DFT results

With DFT-LDA, we obtain for RbAlS2 in P42/m a ΔE_f of -1.34 eV atom⁻¹.
Calculations on VSi2 in Pnma with PET-OMat-S (machine-learned potential) yield a ΔE_f of -0.36 eV atom⁻¹. Experiment gives VSi2 (hexagonal, P6222) a formation enthalpy of -122.2 kJ/mol (298 K).
With GGA-PBEsol, we obtain for Ta2Sn2S6TeSe in Cm, #8 a ΔE_f of -0.63 eV atom⁻¹.
Calculations on Hf7SiC2N2 in Pmm2, #25 with SCAN (remark: doubtful: it includes the strain energy of another functional's geometry) yield a ΔE_f of -0.80 eV atom⁻¹.
With GGA-PBEsol, we obtain for In2SnF6 in Fm-3m a ΔE_f of -2.09 eV atom⁻¹.
With PET-OMat-S (machine-learned potential), we obtain for WPtCu in I4mm, #107 a ΔE_f of 0.07 eV atom⁻¹.
With SCAN, we obtain for CaNiSi2 in P6_3/mmc, #194 (remark: doubtful: it includes the strain energy of another functional's geometry) a ΔE_f of -0.58 eV atom⁻¹.
With r2SCAN meta-GGA, we obtain for CuAl2-type In2Cu a ΔE_f of -0.02 eV atom⁻¹.
With r2SCAN+rVV10+SOC, we obtain for Na3NbSe2Te2 in Fmm2, #42 a ΔE_f of -0.95 eV atom⁻¹.
Calculations on ordered PbSe0.8Te0.2 in R3m, #160 with r2SCAN meta-GGA yield a ΔE_f of -0.51 eV atom⁻¹.
Calculations on Ru5RhPt2 in P3m1 with r2SCAN meta-GGA (remark: doubtful: it includes the strain energy of another functional's geometry) yield a ΔE_f of 0.01 eV atom⁻¹.
Calculations on AgZnCdTlS4 in Ama2 with GGA-PBEsol yield a ΔE_f of -0.41 eV atom⁻¹.
With rVV10, we obtain for CAsF5N2OSe2 in P2_1/c, #14 a ΔE_f of -1.02 eV atom⁻¹.
With r2SCAN meta-GGA, we obtain for BaCdCu2P2 in P-3m1, #164 a ΔE_f of -0.48 eV atom⁻¹.
Calculations on Ga3AlBSb5 in R3m, #160 with GGA-PBEsol yield a ΔE_f of 0.08 eV atom⁻¹.
Calculations on Sr3TiAl2O9 in P-3m1, #164 with optB88-vdW (remark: doubtful: it includes the strain energy of another functional's geometry) yield a ΔE_f of -3.27 eV atom⁻¹.